DFT results

| formula | case | method | remark | ¹⁷O quadrupole coupling constant (C_Q) [MHz] |
|---|---|---|---|---|
| InGaZnO₄ (amorphous, low density, 4.75 g/cm³) | O atom (bonded to 1 In and 2 Ga at 1.81 to 2.05 Å), defect-free, quenched sample 1 | r²SCAN with semicore states | such values missed their lab check; a learned potential made the glass | 4.40 |